First-principles data

compound; symmetry; case; theory; result
As8InPbSi2Zn4; Amm2; uniaxial [010] strain of +1%; r2SCAN; "density of states within about 0.4 eV of the Fermi energy 0.303 states/eV per atom; strain energy per atom 0.375 meV per atom; tension-positive uniaxial stress 0.765 GPa"
FeNb4Ta3; P4/mmm; spin-restricted; PBEsol; "density of states within about 0.4 eV of the Fermi energy 1.083 states/eV per atom; energy relative to the ferromagnetically initialized state 38.21 meV per Fe atom"
Y3Co7Cu2; R-3m; on the lattice of Y3Co7Pt2; r2SCAN+rVV10; "density of states within about 0.4 eV of the Fermi energy 0.762 states/eV per atom; DOS spin polarization near EF -47.08 %; highest spin magnetic moment among all atomic sites 1.699 μB"
GeNi2SbZr2; I-42d; -; HSE06; density of states within about 0.4 eV of the Fermi energy 0.301 states/eV per atom
Al6As3GaN4; R3m; -; vdW-DF-C09; density of states within about 0.4 eV of the Fermi energy 0.129 states/eV per atom
CaCoCu4O6; Pmm2; -; PBEsol+SOC; "density of states within about 0.4 eV of the Fermi energy 0.551 states/eV per atom; highest spin magnetic moment among all atomic sites 2.356 μB; maximum magnitude of the site-projected orbital moment 0.161 μB"
Co4Ge4V3Zr; Pm; fixed V3WCo4Ge4 cell; N12; density of states within about 0.4 eV of the Fermi energy 0.862 states/eV per atom
NbO2; Pbca; -; HSE06; "density of states within about 0.4 eV of the Fermi energy 0.379 states/eV per atom; total energy with respect to the I41/a structure 138.5 meV per atom"